Computed values

* 4H-silicon carbide, substitutional In impurity at the Si site (In_Si), 4H polytype, hexagonal (h) Si site, charge -1, no free-carrier scattering, 1e20 defects/cm³: PBEsol (partly with r2SCAN force constants) + T-matrix and Boltzmann transport (remark: the same calculation in r2SCAN missed its lab check on dopants that give free carriers; the defect's scattering is probably a little low; from a small supercell, whose images affect the defect strongly) mean phonon-defect scattering rate at 2 THz (force-constant perturbation only) 0.038 ns⁻¹, mean phonon-defect scattering rate at 3 THz (force-constant perturbation only) 0.22 ns⁻¹, mean phonon-defect scattering rate at 4 THz (force-constant perturbation only) 0.93 ns⁻¹, mean phonon-defect scattering rate at 6 THz (force-constant perturbation only) 15 ns⁻¹, mean phonon-defect scattering rate at 8 THz (force-constant perturbation only) 85 ns⁻¹, mean phonon-defect scattering rate at 12 THz (force-constant perturbation only) 36 ns⁻¹
* Si (silicon), Ca on a lattice site (Ca_Si), charge +1, 1 unpaired electron, Ca relaxed off the site, no free-carrier scattering, 1e20 defects/cm³: r2SCAN + T-matrix and Boltzmann transport (remark: this method missed its lab check on dopants that give free carriers; leaves out scattering by the defect's spin or reorientation; rough, as its spin state depends on the k-points; rough, as an atom is too loosely held to be harmonic; its structure depends on the supercell's size) mean phonon-defect scattering rate at 1 THz (force-constant perturbation only) 70 ns⁻¹, mean phonon-defect scattering rate at 1.5 THz (force-constant perturbation only) 200 ns⁻¹, mean phonon-defect scattering rate at 2 THz (force-constant perturbation only) 15 ns⁻¹, mean phonon-defect scattering rate at 3 THz (force-constant perturbation only) 100 ns⁻¹, mean phonon-defect scattering rate at 4 THz (force-constant perturbation only) 190 ns⁻¹, mean phonon-defect scattering rate at 6 THz (force-constant perturbation only) 180 ns⁻¹
* cubic C (carbon) [#227], Ti at an interstitial site (Ti_i), neutral, 1e20 defects/cm³: r2SCAN + T-matrix and Boltzmann transport (remark: this method missed its lab check) mean phonon-defect scattering rate at 4 THz (force-constant perturbation only) 0.44 ns⁻¹, mean phonon-defect scattering rate at 6 THz (force-constant perturbation only) 2.4 ns⁻¹, mean phonon-defect scattering rate at 8 THz (force-constant perturbation only) 8.5 ns⁻¹, mean phonon-defect scattering rate at 12 THz (force-constant perturbation only) 63 ns⁻¹, mean phonon-defect scattering rate at 16 THz (force-constant perturbation only) 230 ns⁻¹, mean phonon-defect scattering rate at 24 THz (force-constant perturbation only) 240 ns⁻¹
* alpha-Al2O3 [R-3c], P on Al's site, charge -2, P relaxed off the site, no free-carrier scattering, 1e20 defects/cm³: PBEsol (partly with r2SCAN force constants) + T-matrix and Boltzmann transport (remark: the same calculation in r2SCAN missed its lab check on dopants that give free carriers; the defect's scattering is probably a little low) mean phonon-defect scattering rate at 2 THz (force-constant perturbation only) 2.4 ns⁻¹, mean phonon-defect scattering rate at 3 THz (force-constant perturbation only) 13 ns⁻¹, mean phonon-defect scattering rate at 4 THz (force-constant perturbation only) 130 ns⁻¹, mean phonon-defect scattering rate at 6 THz (force-constant perturbation only) 270 ns⁻¹, mean phonon-defect scattering rate at 8 THz (force-constant perturbation only) 230 ns⁻¹, mean phonon-defect scattering rate at 12 THz (force-constant perturbation only) 240 ns⁻¹
* GaAs (gallium arsenide), substitutional Re impurity at the Ga site (Re_Ga), neutral, 1e20 defects/cm³: r2SCAN + T-matrix and Boltzmann transport (remark: this method missed its lab check) mean phonon-defect scattering rate at 0.5 THz (force-constant perturbation only) 0.0036 ns⁻¹, mean phonon-defect scattering rate at 1 THz (force-constant perturbation only) 0.062 ns⁻¹, mean phonon-defect scattering rate at 1.5 THz (force-constant perturbation only) 0.76 ns⁻¹, mean phonon-defect scattering rate at 2 THz (force-constant perturbation only) 7.3 ns⁻¹, mean phonon-defect scattering rate at 3 THz (force-constant perturbation only) 18 ns⁻¹, mean phonon-defect scattering rate at 4 THz (force-constant perturbation only) 2.9 ns⁻¹